Calculated properties

TiNbN2 [Pmm2] was studied in r2SCAN meta-GGA, where its near-Fermi-level density of states (DOS, window half-width ≈ 0.2 eV) equals 0.591 states/eV per atom and its mean magnitude of the group velocity on the Fermi surface equals 2.854 10⁵ m/s.